First-principles data

A Ga atom (bonded to 4 O; 2.91 Å from the defect) at interstitial H (charge -1; as H on metal; nearest metals In at 1.8 Å, Ga at 2.5 Å, Ga at 2.7 Å, Ga at 2.9 Å and Ga at 3.0 Å) in a-InGaO (In:Ga = 1:5) was studied in HSE06 on r2SCAN geometries (remark: such values missed their lab check; a learned potential made the glass; usually not the lowest form at this charge), where its ⁷¹Ga NMR quadrupolar coupling parameter C_Q equals 11.2 MHz.